Calculated properties

The (111) surface of Dy3ZrNi4B16 (space group I-4m2) (no spin) was studied in r2SCAN, where its electron work function equals 4.33 eV.
BeTe2Zn (space group R3m) was studied in r2SCAN, where its crystal density equals 5.34 g/cc, its energy relative to the most stable decomposition products equals 29 meV/atom and its E_coh equals 2.94 eV per atom.
Pt3S2 (space group R-3m) was studied in r2SCAN+rVV10, from the optical spectrum, where its free-carrier plasma energy equals 4.10 eV.
GaAlS3 (space group Cc) was studied in HSE06, where its calculated band gap equals 3.36 eV.